S3Sc4 [Cmmm], biaxially strained by -4.5% in the (001) plane by PBEsol => calculated Eg 0.00 eV
HgS4Zn3 [P3m1] by GW (G₀W₀@r2SCAN) => calculated Eg 1.92 eV
CoGePtSi [P4mm] by MVS => calculated Eg 0.00 eV
Pd6TiY2 [P6/mmm], constrained to the Y2TiCu6 lattice by HISS => calculated Eg 0.00 eV
Mg5Se4Te [Immm], biaxially strained by +2% in the (100) plane by mTASK => calculated Eg 2.91 eV
Al5As3InP3 [P3m1], -0.75% strain applied along the [11-20] axis by B3LYP => calculated Eg 1.86 eV
C7H6As2 [P21], constrained to the C7H6P2 lattice by rVV10 => calculated Eg 1.52 eV
Hf2N [I41/amd], constrained to the Ti2N lattice by rSCAN => calculated Eg 0.00 eV
Mg2Mn2S3Se [Cm], +3% [001] uniaxial strain, lateral dimensions fixed by PBEsol => calculated Eg 1.11 eV
C16H48Ge4Ga2P2 [P-1] by HSE06+D3 => calculated Eg 5.12 eV
Mo3S8V [P-6m2], biaxially strained by -0.75% in the (0001) plane by PBEsol => calculated Eg 0.00 eV
Ag2CoS4Sn [I-4], +1% (001) biaxial strain, out-of-plane dimension fixed by HSEsol => calculated Eg 1.77 eV
Ag2I4Zn [Aem2] by r2SCAN => calculated Eg 1.84 eV
Hg2Se5Zn3 [R3m] by r2SCAN => calculated Eg 0.20 eV
TiFeIr6 [P-6m2] by WC (remark: not the ground state) => calculated Eg 0.00 eV
CHf2N4 [P-3m1], biaxially strained by +3% in the (0001) plane by HSE06 => calculated Eg 3.45 eV
Mo2NbS8Sn [P-6m2] by r2SCAN+D3(BJ) => calculated Eg 0.00 eV
AgBiCoIn [Pmn21] by PBEsol+DMFT => calculated Eg 0.00 eV
AlAsO4 [C2221] by LDA => calculated Eg 4.02 eV
monoclinic benzene (C6H6) by LDA => calculated Eg 4.02 eV
HfZr2TiN4 [Pmmm] by HSE06 => calculated Eg 0.00 eV
C2CuN3 [Cmcm], sheared by +1.2% between the [001] and [100] axes by DD-RSH-CAM => calculated Eg 4.59 eV
AlB2-type Si2Y, sheared by +2.25% between the [1-100] and [11-20] axes by HSE06 => calculated Eg 0.00 eV; vs experiment: unstrained Si2Y (phase not stated): band gap 0 eV (metallic, no gap)
Co2CuZr2 [C2/c] by HSE06 => calculated Eg 0.00 eV